First-principles data

CdZnSeTe [Cc], (010) surface, 17.2 Å film | HISS | electron affinity 3.78 eV
trigonal Ga7AlSe6S2 [P3m1], V_Se^0 (site 6 of 6), calculated in a cell of 48 atoms | HSE06+D3(BJ) | calculated widest gap near the Fermi level 1.324 eV | calculated gap between filled and empty levels 1.324 eV